First-principles data

With LAK on r2SCAN geometries, we obtain for an O atom (neighbours Ga at 1.85 Å (which has 4 O), Zn at 1.89 Å (3 O), In at 2.27 Å (4 O); 3.57 Å from the defect) at an O vacancy holding one H (charge 0; as H on metal; the missing O was bonded to 2 In and 1 Ga; nearest metals Ga at 1.7 Å, In at 2.7 Å, Zn at 3.3 Å, Ga at 3.3 Å and In at 3.4 Å) in underdense amorphous InGaZnO4 of density 4.75 g/cm³ (remark: a learned potential made the glass) an integrated s spin density within the atom's PAW sphere of 0.008 electrons and a p component of the local spin magnetization in the PAW sphere of 0.057 electrons.